DFT results

Q: What does r²SCAN give for diffusion of interstitial He in m-hafnium dioxide (path: the lowest for long-range travel within one plane, charge 0) (remark: not checked against measurements)?
A: The lowest principal value of the saddle's elastic dipole less the ground state's orientation average (positive if it expands the crystal) is 1.2 eV, the middle principal value of the saddle's elastic dipole less the ground state's orientation average (positive if it expands the crystal) is 7.2 eV and the highest principal value of the saddle's elastic dipole less the ground state's orientation average (positive if it expands the crystal) is 10.1 eV.